Calculated properties

Calculations on Cu3TiTe3Se (R3m) with r2SCAN+rVV10 yield a first (lowest) plasmon energy of 16.12 eV and an energy width ΔE of the hyperbolic window of 0.00 eV.
Calculations on Ir9Ru2Ni (P4/mmm, tetragonal) with r²SCAN yield a paramagnetic Curie–Weiss temperature of -5.7 K.
With G0W0@PBE, we obtain for La2MgTiO6 (P21/c) (on the r2SCAN structure) a computed band gap of 5.21 eV.
With r2SCAN+rVV10, we obtain for a TaAs(001) (I4_1md)/Ni3C(10-14) (R-3c) junction (remark: the work of separation and contact potential missed their lab checks) an ideal work of separation of 2.93 J/m^2 and a work function difference (TaAs minus Ni3C) of -0.48 eV.
With r2SCAN + SOC, we obtain for PdIrRhNi (P4mm, tetragonal) a magnetocrystalline anisotropy constant of 1.30 MJ/m³ and a magnetocrystalline anisotropy (MCA) of 0.44 meV per magnetic atom.
Calculations on Y4C2Bi (Cmcm, orthorhombic) with r²SCAN yield a plasma frequency of 1.39 eV, an rms Fermi velocity ⟨v_F²⟩^(1/2) of 2.94 ×10⁵ m/s, a ρ0λ product of 91.6 ×10⁻¹⁶ Ω m², a minimum plasma frequency of 0.60 eV, a maximum Drude plasma frequency of 2.25 eV and a resistivity × MFP along the best axis of 40.5 ×10⁻¹⁶ Ω m².
With r²SCAN, we obtain for YbMnIrGe2 (I-4m2) a Vzz(Ir) of 4.33 ×10²¹ V/m² and a quadrupole asymmetry parameter for iridium of 0.03.
Calculations on the 189Os Mössbauer spectrum of OsEu6O12 (R-3, rhombohedral) with r²SCAN yield an electric quadrupole interaction parameter eQV_zz for osmium of -3.09 mm/s, a Vzz(Os) of -4.34 ×10²¹ V/m² and a quadrupole asymmetry parameter for osmium of 0.00.
Calculations on La3Zn2Si2 (Immm) with r²SCAN yield a Vzz(Zn) of 5.74 ×10²¹ V/m², a quadrupole asymmetry parameter for zinc of 0.36, an abs(CQ) for Zn of 16.9 MHz, a highest NQR transition frequency for Zn of 4.96 MHz, a Vzz(Si) of -0.99 ×10²¹ V/m² and a quadrupole asymmetry parameter for silicon of 0.27.
Calculations on Zr4Pt (I4/m) with r²SCAN yield a Vzz(Pt) of 12.8 ×10²¹ V/m² and a quadrupole asymmetry parameter for platinum of 0.00.
With r2SCAN shifted to the HSE06 gap, we obtain for Ag2Cs3O4 (Cmcm, orthorhombic) an optical absorption coefficient for vertical transitions at a wavelength of 589 nm of 9.2 per μm.
With r2SCAN + SOC, we obtain for ZrLa2S5 (Pnma, orthorhombic) an undoped Seebeck coefficient α at 600 K (scattering rate ∝ DOS) of 308 uV/K.
Calculations on Pm-3m NiAl(110) on Fm-3m PbF2(110) with r2SCAN+rVV10 with HSE06 band edges (remark: this method failed a lab check: a barrier's change between two metals on one substrate) yield an n-SBH of 1.48 eV.
Calculations on Co on Ga's site in BaCaGa4O8 (Imm2) with r2SCAN with HSE06 band edges (remark: further charges may be stable) yield a double donor level (2+/+) above Ev of 0.25 eV.
Calculations on CsIOF4 (Pnma, orthorhombic) with r²SCAN yield a √⟨u_b²⟩ of I at 298 K of 0.161 Å.
With r2SCAN + SOC, we obtain for Co8Mn4GeSi3 (R-3m, rhombohedral) a magnetocrystalline anisotropy constant of 0.0075 MJ/m³ and a magnetocrystalline anisotropy (MCA) of 0.0007 meV per magnetic atom.
Calculations on NpN (Fm-3m, cubic) with r²SCAN yield a plasma frequency of 3.40 eV, an rms Fermi velocity ⟨v_F²⟩^(1/2) of 3.31 ×10⁵ m/s, a ρ0λ product of 17.4 ×10⁻¹⁶ Ω m² and a spin polarisation of the current of -39 %.
With r²SCAN, we obtain for NbNaS6 (Cc, monoclinic) a m_pol (holes) of 5.1 m_0.
Calculations on the 193Ir Mössbauer spectrum of Zn5Au4Ir (P4/mmm, tetragonal) with r²SCAN yield a nuclear quadrupole splitting of Ir of 1.69 mm/s, a Vzz(Ir) of 10.9 ×10²¹ V/m² and a quadrupole asymmetry parameter for iridium of 0.00.
With r2SCAN + SOC, we obtain for IrCr3V4 (P4/mmm, tetragonal) an Ir orbital moment for magnetization along the c axis of 0.046 μB and an orbital moment per Ir atom (M ∥ a) of 0.044 μB.
Calculations on Al2CO (Pna21) with r²SCAN (remark: signs depend on the cell's orientation) yield a d31 coefficient for second-harmonic generation of -1.09 pm/V and a d32 coefficient for second-harmonic generation of 0.08 pm/V.
With r²SCAN, we obtain for ZnCu2SiTeSe3 (Cm, monoclinic) a m_pol (holes) of 0.46 m_0.
Calculations on Bi3Al8Sr14 (R-3, rhombohedral) with r²SCAN yield a Vzz(Bi) of -6.33 ×10²¹ V/m², a quadrupole asymmetry parameter for bismuth of 0.58, an abs(CQ) for Bi of 64.6 MHz and a highest NQR transition frequency for Bi of 10.5 MHz.
With HSE06 + SOC, we obtain for holes in Pd2OF2 (I4_1/amd, tetragonal) (remark: The holes are so heavy that they may hop rather than move in bands, which the calculation assumes) a highest power factor normalised by the relaxation time at 300 K of 17 ×10¹⁰ W/(m K² s), a highest power factor normalised by the relaxation time at 600 K of 25 ×10¹⁰ W/(m K² s) and a highest power factor normalised by the relaxation time at 900 K of 25 ×10¹⁰ W/(m K² s).